DFT results

oxygen interstitial (O_i) in amorphous Ga-Zn oxide with Ga:Zn = 1:2 was studied in DD-PBE0 (remark: a learned potential made the glass; not checked against measurements, and a related check on crystals missed), where its standard deviation over sites of the transition level (0/-2) equals 0.19 eV and its standard deviation over sites of the transition level above valence band (0/-2) equals 0.20 eV.

Within r2SCAN, interstitial H in amorphous In-W oxide (In:W = 14:1) (remark: a learned potential made the glass; not checked against measurements; the RPA puts such levels lower in energy; single trapped electrons weren't searched, and may be lower in hybrids; some of its traps are shallow in r2SCAN, and may ionise in a larger cell) is found to have a standard deviation over sites of the transition level (+1/-1) of 0.17 eV and a standard deviation over sites of the transition level (+1/-1, after any downhill hop at each charge) of 0.16 eV.